V_O near the interface of m-ZrO₂ (001) over amorphous SiO₂, 1.8 Å into monoclinic ZrO₂ from interface 2, site bonded to 3 Zr | TASK (remark: one site in one model; the same calculation in HSE06 missed its lab check) | disproportionation energy U_eff for 2 D^q → D^(q+1) + D^(q−1), q = 0: 0.95 eV | disproportionation energy U_eff for 2 D^q → D^(q+1) + D^(q−1), q = -1: 0.02 eV
a C vacancy near the interface of nitrided SiO2 on the polar faces of 4H-SiC, 0.8 Å into the 4H-SiC from interface 2, the C face, (000-1), of 4H-SiC against nitrided SiO2, at a site bonded to 1 O + 3 Si | TASK (remark: one site in one model; the same calculation in HSE06 missed its lab check) | disproportionation energy U_eff for 2 D^q → D^(q+1) + D^(q−1), q = 0: 2.77 eV | disproportionation energy U_eff for 2 D^q → D^(q+1) + D^(q−1), q = -1: -0.12 eV
gallium substituting for silicon near the interface of amorphous SiO₂ on amorphous InGaZnO₄, distance to interface 1 = 0.1 Å, in a-SiO₂, O coordination number 4 | HSE (remark: one site in one model; involves a charge at which the stack's own anions bond to each other; not converged with the cell's size; this method missed its lab check) | disproportionation energy U_eff for 2 D^q → D^(q+1) + D^(q−1), q = 0: 0.91 eV
interstitial O near the interface of amorphous HfO2 on amorphous InGa3Zn2O8, 0.4 Å into the amorphous InGa3Zn2O8 from interface 2, bonded to 1 Ga + 1 Hf + 1 O at charge 0, bonded to 1 Ga + 2 Hf + 1 Zn at charge -2 | TASK (remark: one site in one model; the same calculation in HSE06 missed its lab check) | disproportionation energy U_eff for 2 D^q → D^(q+1) + D^(q−1), q = -1: -0.46 eV
near-interface V_O in a HfO₂/SiO₂/Si(001) heterostructure, 3.6 Å deep in a-HfO₂, measured from interface 3, the 2nd SiO₂/HfO₂ interface, 3-fold Hf-coordinated site | HSE (remark: one site in one model; not converged with the cell's size; a lower structure may be missing; this method missed its lab check) | disproportionation energy U_eff for 2 D^q → D^(q+1) + D^(q−1), q = +1: -0.09 eV
interstitial O in amorphous In-Ga oxide (In:Ga = 3:1), at a site where it rests at charge 0 as a peroxide ion, with O bonded to In at 2.16 Å, In at 2.25 Å, In at 2.45 Å, and O bonded to Ga at 2.01 Å, In at 2.10 Å | HSE06 (relaxed in HSE06) (remark: a learned potential made the glass; not checked against measurements, and a related check on crystals missed; one site in one model; a lower form of another sort isn't counted) | effective U of the defect: -1.68 eV
H interstitial near where Al₂O₃ meets the (0001) face of Al₀.₂₅Ga₀.₇₅N, 4.6 Å into amorphous Al₂O₃ from interface 2, N face (0001̄) of Al₀.₂₅Ga₀.₇₅N against Al₂O₃, bonded to 1 O at charge +1 and to 1 Al at charge -1 | TASK (remark: one site in one model; its depth differs with its charge; the same calculation in HSE06 missed its lab check) | disproportionation energy U_eff for 2 D^q → D^(q+1) + D^(q−1), q = 0: -3.71 eV
Al vacancy near the interface of SiO₂ on the polar faces of Al₀.₂₅Ga₀.₇₅N, IF 1, metal-face (0001) Al₀.₂₅Ga₀.₇₅N against SiO₂, depth 5.8 Å in Al₀.₂₅Ga₀.₇₅N, NN: 4 N | r²SCAN (remark: one site in one model; not converged with the cell's size; an unsure charge correction; the same calculation in HSE06 missed its lab check) | disproportionation energy U_eff for 2 D^q → D^(q+1) + D^(q−1), q = -2: 0.40 eV